Computed values

cubic Cu-Au compound CuAu3 in Pm-3m, cubic, element: Au / DFT (r2SCAN) / mean screening shift of the Au 4f7/2 core level -0.02 eV